DFT results

r2SCAN with half a core hole run on amorphous Ga2O3, O atom (neighbours Ga at 1.82 Å (which has 5 O), Ga at 1.90 Å (5 O), Ga at 1.95 Å (5 O)), defect-free, quenched sample 3, 1 eV broadening, energy scale calibrated to ZnO's measured peak (remark: not checked against measurements; a learned potential made the glass) finished: σ_peak (O K-edge absorption, 1st of 3 peaks) = 1.09 Mb, peak absorption cross section at the oxygen K edge (2nd peak out of 3) = 0.97 Mb, peak absorption cross section σ_peak at the oxygen K edge (3rd peak out of 3) = 0.65 Mb
rev-vdW-DF2 run on a single Ni adatom on bare wurtzite ZnO(10-10) (remark: the same calculation in r2SCAN+rVV10 missed its lab check on barriers; the adatom is metastable, as it's lower once it enters or rearranges the surface; assumes that the spin changes freely along the path) finished: hopping barrier along the easiest diffusion direction = 0.404 eV, activation energy for surface diffusion by hopping, second-lowest-barrier direction = 1.449 eV
r2SCAN meta-GGA run on HfSiO4 (space group I41/amd), Sb on Hf's site, net spin 1 μB at charge -4 and 0 μB at charge -5 (remark: one charge is never the lowest (negative U); it has rearranged away from the named sites; an unsure charge correction; this method missed its lab check) finished: (4−/5−) defect level above the top of the valence band = 5.64 eV, (4−/5−) defect level below the bottom of the conduction band = 0.36 eV
PBEsol on HSE06 geometries run on wurtzite AlN (space group P63mc), C on N's site next to Ga on Al's site, charge +1, spin 1, about C1 symmetry, nucleus: Al with 3 N at 1.85 to 1.89 Å and 1 C at 1.98 Å, 1.98 Å from the atom with the most spin (remark: the isotropic part lacks core polarization) finished: ²⁷Al isotropic hyperfine coupling constant = -14.7 MHz, ²⁷Al dipolar hyperfine coupling b (A_∥ = a_iso + 2b) = 2.10 MHz